DFT results

crystal & space group & case & functional & thermoelectric power at 600 K and a carrier density of 1e+18 cm⁻³ [μV K⁻¹] & thermoelectric power at 600 K and a carrier density of 1e+19 cm⁻³ [μV K⁻¹] & thermoelectric power at 600 K and a carrier density of 1e+20 cm⁻³ [μV K⁻¹] & thermoelectric power at 600 K and a carrier density of 1e+21 cm⁻³ [μV K⁻¹] \\
\hline
AgRhSe$_{2}$ & R-3m & electron transport & HSE06+SOC & -569 & -375 & -188 & -63 \\
LaF$_{3}$ & P6$_{3}$cm & hole carriers & HSE06+SOC & 734 & 536 & 340 & 166 \\